r2SCAN meta-GGA gives titanium tantalum nickel boride (Ti₃Ta₂Ni₂B₁₁) (Imm2) a net moment of 0.00 μB/atom.
GGA-PBE gives calcium beryllium germanide (CaBe₂Ge₂) (P4/nmm) a net moment of 0.00 μB/atom.
r2SCAN meta-GGA predicts that Zr6CoPd2 (I4/mcm) has a net moment of 0.00 μB/atom.
GGA-PBE predicts that perovskite RbPdF₃ has a net moment of 0.00 μB/atom.
r2SCAN meta-GGA predicts that TmHf5NiGe2 (Amm2) (remark: 4f moments left out) has a net moment of 0.13 μB/atom.
r2SCAN meta-GGA predicts that yttrium mercury germanide (Y₂HgGe₂) (P4/mbm) has a net moment of 0.00 μB/atom.
r2SCAN meta-GGA predicts that palladium vanadium sulfide (PdV₄S₈) (I-4m2) has a net moment of 0.00 μB/atom.
HSEsol gives beta-Cu2HgI4 (I-42m) a net moment of 0.00 μB/atom.
r²SCAN+rVV10 gives manganese thallium sulfide (Mn₂Tl₁₅S₃) (R-3m) a net moment of 0.00 μB/atom.
r²SCANh gives β-AgAlO₂ a net moment of 0.00 μB/atom.
r²SCAN+rVV10 predicts that lithium lanthanum chromium nitride (Li₃LaCrN₃) (R-3) has a net moment of 0.00 μB/atom.
r²SCAN+rVV10 predicts that cesium iron zirconium telluride (CsFeZrTe₃) (Cmcm) has a net moment of 0.00 μB/atom.